At the r²SCAN level, YPaO4 (P4/mmm) (temperature: 300) shows a max. principal κ_L (300 K, BTE, r2SCAN) of 12.57 W/(m·K), a direction-averaged phonon thermal conductivity of the isotopically pure crystal at 300 K from the Boltzmann transport equation with r2SCAN of 11.76 W/(m·K), a four-phonon contribution to the total scattering rate of heat-carrying phonons at 300 K (BTE, r2SCAN) of 3.5 %, a cutoff MFP giving half of the total lattice thermal conductivity at 300 K by the BTE with the r2SCAN meta-GGA of 13.1 nm, a lattice thermal conductivity κ_a at 300 K from r2SCAN BTE calculations of 12.57 W/(m·K) and a b-axis κ_l at T = 300 K obtained by solving the BTE with the r²SCAN functional of 12.57 W/(m·K).

At the r2SCAN+rVV10 level, Sn(OH)N (#36) (temperature: 300) shows a max. principal κ_L (300 K, BTE, r2SCAN) of 45.51 W/(m·K), a direction-averaged phonon thermal conductivity of the isotopically pure crystal at 300 K from the Boltzmann transport equation with r2SCAN of 34.16 W/(m·K), a four-phonon contribution to the total scattering rate of heat-carrying phonons at 300 K (BTE, r2SCAN) of 5.0 %, a cutoff MFP giving half of the total lattice thermal conductivity at 300 K by the BTE with the r2SCAN meta-GGA of 120.2 nm, a lattice thermal conductivity κ_a at 300 K from r2SCAN BTE calculations of 45.51 W/(m·K) and a b-axis κ_l at T = 300 K obtained by solving the BTE with the r²SCAN functional of 7.85 W/(m·K).

According to r²SCAN, BaBi2O6 (#162) has a max. principal κ_L (300 K, BTE, r2SCAN) of 4.95 W/(m·K).

At the r²SCAN level, RbGaSi7P2 (#14) shows a max. principal κ_L (300 K, BTE, r2SCAN) of 8.64 W/(m·K).

According to r²SCAN, BaZnBr4 (#52) (temperature: 300) has a max. principal κ_L (300 K, BTE, r2SCAN) of 0.60 W/(m·K), a direction-averaged phonon thermal conductivity of the isotopically pure crystal at 300 K from the Boltzmann transport equation with r2SCAN of 0.50 W/(m·K), a four-phonon contribution to the total scattering rate of heat-carrying phonons at 300 K (BTE, r2SCAN) of 18.0 %, a cutoff MFP giving half of the total lattice thermal conductivity at 300 K by the BTE with the r2SCAN meta-GGA of 10.4 nm, a lattice thermal conductivity κ_a at 300 K from r2SCAN BTE calculations of 0.60 W/(m·K) and a b-axis κ_l at T = 300 K obtained by solving the BTE with the r²SCAN functional of 0.52 W/(m·K).

According to r²SCAN, 4H-gallium(III) nitride has a max. principal κ_L (300 K, BTE, r2SCAN) of 183.60 W/(m·K).

According to r²SCAN, Cs3AuSi4 (#59) (temperature: 300) has a max. principal κ_L (300 K, BTE, r2SCAN) of 0.72 W/(m·K), a direction-averaged phonon thermal conductivity of the isotopically pure crystal at 300 K from the Boltzmann transport equation with r2SCAN of 0.52 W/(m·K), a four-phonon contribution to the total scattering rate of heat-carrying phonons at 300 K (BTE, r2SCAN) of 19.3 %, a cutoff MFP giving half of the total lattice thermal conductivity at 300 K by the BTE with the r2SCAN meta-GGA of 10.3 nm, a lattice thermal conductivity κ_a at 300 K from r2SCAN BTE calculations of 0.49 W/(m·K) and a b-axis κ_l at T = 300 K obtained by solving the BTE with the r²SCAN functional of 0.34 W/(m·K).

At the r²SCAN level, As2O5 (diarsenic pentoxide) (#92) shows a max. principal κ_L (300 K, BTE, r2SCAN) of 8.67 W/(m·K).